Calculated properties

| formula | case | method | remark | result |
|---|---|---|---|---|
| pristine ruthenium (0001) substrate | C atom (in C3H9Si; bonded to 3 H and Si) of reacted SiMe3Cl (split into C3H9Si (on Ru) and Cl (on Ru)), adsorption density 0.99 nm⁻² | RPBE ΔSCF on r2SCAN+rVV10 geometries | its lab check passed, but had no case like this; other products may be lower | C 1s binding energy (referenced to the Fermi level, calibrated to one measured line) 283.59 eV |
| dissociative attachment of a free electron to SiHFI2 (gas phase, products SiHI2⁻ and F) | - | PBE0-D3(BJ)//ωB97X-D3(BJ) | not checked against measurements | thermodynamic threshold (T = 0 K) 3.37 eV |
| amorphous Si3N4 surface with 4.3 NH2 nm⁻² and 4.3 NH nm⁻² | reaction Ru(chd)(CO)3 → Ru(chd)(CO)2* + CO (Ru(chd)(CO)3 = tricarbonyl(1,3-cyclohexadiene)ruthenium) at a full inhibitor layer of acetylacetone (enol) (bound by Hacac + NH2* → C5H7O2* + NH3; 3.4 per nm²), less one molecule per cell,, 1.16 nm² surface unit cell, gas-phase pressure of 10 Pa | transition-state theory on ωB97M-V//r2SCAN+rVV10 | not checked against measurements; a lower path may exist; from a constrained structure, not a true saddle; its edge-sharing tetrahedra may be unusually reactive; one patch of a glass that a learned potential made; the slab has a lower form; with estimated vibrations | log₁₀ of the net reaction rate per surface site (s⁻¹) at 150 °C, side reactions ignored -16.5; log₁₀ of the net reaction rate per surface site (s⁻¹) at 250 °C, side reactions ignored -13.5; log₁₀ of the net reaction rate per surface site (s⁻¹) at 350 °C, side reactions ignored -11.4 |
| the aqueous cleavage of the Si-O bond of SiH3-OSiH3 (a cluster model of hydrogen silsesquioxane) by HF with H3O⁺ | 3 further explicit waters, etchant at 1 mol/L, its parts already together, an alternative to the lowest path found, associative path | ωB97M-V/SMD//B3LYP-D4 | this method missed its lab check; rough, as a constrained structure stands in for a saddle | free energy of activation ΔG_act (25 °C, max. rise from reactants or any prior minimum) 61.1 kJ/mol |